Calculated properties

crystal  symmetry  system  method  me* [m_e]
CsKPtC2  P2/m, no. 10  1 + 1 superlattice  rSCAN  0.25
K4Ag2AsP  Amm2, no. 38  1 + 1 superlattice  r2SCAN  0.40